{"compound": "rhombohedral CuGaO2(01-12)/rock-salt MgO(100) junction", "method": "r2SCAN+rVV10", "work of separation [J m-2]": 1.54, "shortest film–substrate distance [Å]": 1.98, "interface dipole Δ [eV]": 1.78}
{"compound": "I-42m Cu2CdGeSe4(001) on P-4m2 InGaP2(001) [zincblende (100)]", "method": "r2SCAN+rVV10", "work of separation [J m-2]": 1.50, "shortest film–substrate distance [Å]": 2.22, "interface dipole Δ [eV]": -0.36}